Simulation summary

crystal & system & theory & remark & result \\
\hline
β-phase Si₃N₄(0001) with NH₂ at 6.0 and NH at 6.0 per nm², following replacement of 4.0 NH₂ per nm² with F & one impact of a neutral 50 eV Ar atom, incident along the normal, aimed at a point 0.1 Å from the highest Si atom, on a line that passes 0.54 Å from H 0.8 Å above the top and 0.95 Å from N at the top, slab at 0 K & r²SCAN molecular dynamics & not checked against measurements; one trajectory, not a mean & kinetic energy of the scattered Ar 3.03 eV; scattered Ar energy normalized to its incident energy 6.1 %; kinetic energy of the H2 ejected from the front 1.33 eV; exit angle of the H2 ejected from the front (from the normal) 36 degrees; rotational and vibrational kinetic energy of the H2 ejected from the front (as it comes clear) 0.82 eV; θ_out of reflected Ar w.r.t. the surface normal 31 ° \\
GaN(0001) carrying 3 Cl per 4 outermost Ga & one impact of a neutral 25 eV Ar atom, incident along the normal, on a line that passes 1.42 Å from Cl 1.8 Å above the top and 0.16 Å from Ga 0.1 Å below the top, slab at 0 K & r²SCAN molecular dynamics & not checked against measurements; one trajectory, not a mean & kinetic energy of the scattered Ar 3.51 eV; scattered Ar energy normalized to its incident energy 14.0 %; θ_out of reflected Ar w.r.t. the surface normal 12 °; θ_scat of reflected Ar (measured from the incident direction) 168 ° \\
bare alpha-quartz SiO₂(0001) capped by Si–O–Si bridges & one impact of a neutral 25 eV Ar atom, incident along the normal, aimed at a point 0.1 Å from the highest Si atom, on a line that passes 1.57 Å from O at the top and 1.51 Å from O 0.1 Å below the top, slab at 0 K & r²SCAN molecular dynamics & not checked against measurements; one trajectory, not a mean & kinetic energy of the scattered Ar 2.93 eV; scattered Ar energy normalized to its incident energy 11.7 %; θ_out of reflected Ar w.r.t. the surface normal 17 °; θ_scat of reflected Ar (measured from the incident direction) 163 ° \\
clean Al(100) & one impact of a neutral 25 eV Ar atom, incident along the normal, on a line that passes 1.06 Å from Al at the top and 1.96 Å from Al at the top, slab at 0 K & r²SCAN molecular dynamics & one trajectory, not a mean & kinetic energy of the scattered Ar 1.33 eV; scattered Ar energy normalized to its incident energy 5.3 %; θ_out of reflected Ar w.r.t. the surface normal 9 °; θ_scat of reflected Ar (measured from the incident direction) 171 ° \\
hydroxylated (1̄11) surface of monoclinic HfO₂, with 2.3 terminal and 2.3 bridging OH per nm² & one impact of a neutral 50 eV Ar atom, incident along the normal, aimed at a point 0.1 Å from the highest Hf atom, on a line that passes 1.78 Å from O 0.7 Å below the top and 0.10 Å from Hf 1.7 Å below the top, slab at 0 K & r²SCAN molecular dynamics & not checked against measurements; the pseudopotentials make the closest collision's repulsion too high; the total energy wasn't well conserved; one trajectory, not a mean & kinetic energy of the scattered Ar 21.24 eV; scattered Ar energy normalized to its incident energy 42.5 % \\
bare Cu(111) & one impact of a neutral 50 eV Ar atom, incident at 75° from the normal, on a line that passes 1.76 Å from Cu at the top and 1.16 Å from Cu at the top, slab at 0 K & r²SCAN molecular dynamics & one trajectory, not a mean & kinetic energy of the scattered Ar 48.18 eV; scattered Ar energy normalized to its incident energy 96.4 %; θ_out of reflected Ar w.r.t. the surface normal 76 °; θ_scat of reflected Ar (measured from the incident direction) 29 ° \\